Crystal & Space group & Theory & Result \\
\hline
VCrF$_7$ & No. 5 & r2SCAN+U+rVV10 & magnetic moment 0.00 μB/atom \\
SnMnZn$_2$O$_6$ & No. 5 & r2SCAN+U+rVV10 & formation energy -1.80 eV/atom \\